Computed values

[r²SCAN] InGaZnO₄ (amorphous, low density, 5.24 g/cm³), Zn atom (bonded to 4 O; 3.17 Å from the defect) at an O vacancy holding one H (charge -1; as H on metal; the missing O was bonded to 1 In, 1 Ga and 1 Zn; nearest metals In at 1.5 Å, Ga at 1.7 Å, Zn at 1.9 Å, Zn at 3.4 Å and Zn at 3.4 Å) (remark: not checked against measurements; a learned potential made the glass; metals trap two of the electrons, and in HSE06 such forms are almost never as stable as charge +1; without the cell's charged background, about 0.2 eV higher per unit of positive charge; with the core hole its sign may differ): initial-state Zn 1s binding-energy shift (relative to its element's mean in the defect-free film) = 0.23 eV, initial-state Zn 1s binding-energy shift (relative to the same atom without the defect) = -0.01 eV
[r²SCAN ΔSCF on r²SCAN+rVV10 geometries] amorphous Al₂O₃ with 7.2 F atoms/nm², N atom (bonded to 2 C and Si, and to Al of the surface) of intact adsorbed SiMe3(NMe2), θ = 0.90 nm⁻² (remark: its lab check passed, but had no case like this; one small patch, and a learned potential made the glass; the surface is metastable, as it has a lower form; a bond of the surface opens): core-level N 1s binding energy (from the vacuum level of the adsorbate-free surface, calibrated to one measured line) = 406.12 eV
[RPBE on rescaled r²SCAN geometries] TaN (space group P-6m2), O bound to the Ta vacancy (remark: not checked against measurements): log10 of the vacancies per host atom needed to trap half of the O (100 °C) = -16.8, log10 of the vacancies per host atom needed to trap half of the O (400 °C) = -9.7, log10 of the vacancies per host atom needed to trap half of the O (800 °C) = -6.5
[r²SCAN on HSE06 geometries] wurtzite ZnO (space group P63mc), F on O's site next to N on O's site, charge +1, spin 1/2, about Cs symmetry, nucleus: O with 4 Zn at 1.92 to 1.99 Å, 3.24 Å from the atom with the most spin, mean of 2 alike: quadrupole coupling eQVzz/h of ¹⁷O = -0.62 MHz, net spin on the atom (in its Voronoi cell) = 0.014 electrons
[r²SCAN+rVV10] amorphous SiO2 with 4.1 OH per nm², reaction Ru(tmm)(CO)3 → Ru(tmm)(CO)2* + CO (Ru(tmm)(CO)3 = tricarbonyl(trimethylenemethane)ruthenium) at a full inhibitor layer of butanoic acid (bound by nPrCOOH + OH* → C4H7O2* + H2O; 3.4 per nm²), 1.45 nm² cell (remark: an unconfirmed saddle; one patch of a glass that a learned potential made; the slab has a lower form): Bader charge of the reacting O atom at the transition state = -1.67 e, Bader charge of the reacting Ru atom at the transition state = 0.85 e, Bader charge of the reacting C atom at the transition state = 1.18 e
[GGA-PBEsol] H interstitial in an o-phase Hf₀.₅Zr₀.₅O₂ MIM capacitor (W(001) electrodes), separation of 1.5 Å from the electrode's top atomic plane facing interface 2, areal concentration 7.5×10¹³ cm⁻² (remark: one site in one model): number of Bader electrons that the electrode gains from the defect = -0.36, Bader charge of the H atom = -0.54 e
[ωB97M-V//ωB97X-D3(BJ)] gaseous Zn(allyl)2, name: bis(allyl)zinc: Zn 4s share of the extra electron's orbital in the rearranged anion = 37 %, C 2p share of the extra electron's orbital in the rearranged anion = 24 %, C 2s share of the extra electron's orbital in the rearranged anion = 5 %, share of the extra electron's orbital in the rearranged anion that lies outside the free atoms' occupied shells = 32 %, root-mean-square radius of the extra electron's orbital in the rearranged anion = 2.7 Å
[rev-vdW-DF2] decomposition of adsorbed Al(N(CH₃)₂)Cl₂ to surface-bound Al(N(CH₃)₂)Cl and one Cl adatom on the Al-terminated (100) surface of RuAl (remark: this method puts whole depositions too far uphill): reaction energy (each species adsorbed separately) = 0.55 eV
[RPBE//rev-vdW-DF2] reaction SiF₂* → SiF* + F* on Ru/Si-terminated CsCl-type RuSi(110) (remark: no saddle, and the path may rise further): energy of the proposed path's top above the adsorbed reactant = 0.88 eV, energy of the proposed path's top relative to the gas-phase reactant = -0.96 eV
[DD-r²SCAN + one-dimensional multiphonon theory with HSE06 coupling] 4H-SiC, native C interstitial (Cᵢ), total magnetic moment 2 μB for q = 0 and 1 μB for q = -1, metastable configuration at q = 0 (remark: such values missed their lab check badly, and real capture can be far faster): direct multiphonon capture cross-section at 300 K (electron capture at charge 0) = 1.5e-14 cm²
[r²SCAN-D4//PBE0-D3(BJ)] gas-phase reaction InMe2(acac) → InMe(acac) + Me, acac: acetylacetonato (remark: not checked against measurements): bond dissociation enthalpy at 298 K = 248.6 kJ/mol
[r²SCAN] amorphous Ga2O3, O atom (bonded to 3 Ga; 3.69 Å from the defect) at an O vacancy holding one H (charge +1; as H on metal; the missing O was bonded to 3 Ga; nearest metals Ga at 1.8 Å, Ga at 2.0 Å, Ga at 2.3 Å, Ga at 3.1 Å and Ga at 3.2 Å) (remark: not checked against measurements; a learned potential made the glass; without the cell's charged background, about 0.2 eV higher per unit of positive charge; with the core hole its sign may differ): initial-state O 1s binding-energy shift (relative to its element's mean in the defect-free film) = -0.04 eV, initial-state O 1s binding-energy shift (relative to the same atom without the defect) = -0.29 eV